{"compound": "CrVO4-type PVO₄", "system": "up-down-up-down spin configuration", "method": "HSE06 hybrid DFT", "magnetic moment [μB per atom]": 0.00}